{"formula": "monoclinic HfO2", "case": "S dopant on an O site, charge +1, spin 1/2, on the O site with 3 Hf at a mean 2.08 Å, about C1 symmetry, nucleus: O with 3 Hf at 2.06 to 2.23 Å and 1 S at 2.35 Å, 2.35 Å from the atom with the most spin", "xc": "DD-PBE0 on HSE06 geometries", "remark": "this charge is never the stable one", "isotropic ¹⁷O hyperfine coupling a [MHz]": -50.3, "axial ¹⁷O hyperfine coupling b (A∥ = a + 2b) [MHz]": -45.0, "quadrupole coupling eQVzz/h of ¹⁷O [MHz]": -3.09, "net spin on the atom (in its Voronoi cell) [electrons]": 0.268}